Task: estimate the r2SCAN meta-GGA result for a B2 Mn1 Mo2(110) slab (space group P4/mbm, #127).
Answer: surface formation energy 3.37 J m⁻²

Q: What does r2SCAN meta-GGA give for the (110) surface of BeAl4Te7 (space group C2)?
A: The surface formation energy is 0.40 J m⁻².